Simulation summary

nickel sulfide NiS (space group P4₂/mmc, No. 131), NSP calculation; r2SCAN; enthalpy of formation: -0.45 eV/atom [expt.: NiS (α): formation enthalpy = -82 kJ/mol]
WAl4 (space group Cm); r2SCAN; enthalpy of formation: -0.15 eV/atom
GaGeSe (space group P3m1, No. 156); r2SCAN+D4; enthalpy of formation: -0.45 eV/atom
NaCl-type IK; r2SCAN+rVV10; enthalpy of formation: -1.69 eV/atom [expt.: formation enthalpy = -78.3 kcal/mol (NaCl type, 298 K)]
Mo₃O₁₂Rb₂Te (space group P31c, No. 159); r2SCAN; enthalpy of formation: -2.02 eV/atom
Ti₂W₇Sn intermetallic (space group P4/mmm, No. 123); r2SCAN; enthalpy of formation: -0.07 eV/atom
ordered Cd₀.₅Zn₀.₅In₂SnAs₄ (space group P-42m, No. 111); HSE06+D3; enthalpy of formation: -0.22 eV/atom
copper niobium oxide CuNb₃O₈ (space group P-1, No. 2); PBEsol; enthalpy of formation: -2.40 eV/atom